Simulation summary

Within PBEsol, BaMgAg2V2O8 (space group P-3) (+2.25% uniaxial strain along [1-100]) is found to have a lowest Γ-point phonon frequency excluding acoustic modes (imaginary reported as negative) of 30.30 cm^-1. In experiments on SrSiO3 (monoclinic) at ambient pressure, the refractive index is 1.599 (at 589 nm, smaller of two listed indices). cubic perovskite strontium metasilicate (at 5 GPa) was studied in r2SCAN+D4, where its lowest Γ-point phonon frequency excluding acoustic modes (imaginary reported as negative) equals 268.3 cm^-1, its ⟨ε∞⟩ equals 3.651, its polarization-averaged long-wavelength refractive index equals 1.911 and its refractive index difference ne − no equals 0.000. Within PET-OMAD-S (machine-learned potential), CsRbV2N4 (space group F-43m) (+2% uniaxial strain along [110]) is found to have a lowest Γ-point phonon frequency excluding acoustic modes (imaginary reported as negative) of 47.51 cm^-1. MnAsS4 (space group C2/m) was studied in rVV10, where its lowest Γ-point phonon frequency excluding acoustic modes (imaginary reported as negative) equals 115.4 cm^-1.